CdInBiTe [R3m]; LDA; calculated band gap: 0.00 eV
Mg2ZnN2 [I4/mmm], +1% uniaxial strain along [100]; PBE0-1/3; calculated band gap: 2.58 eV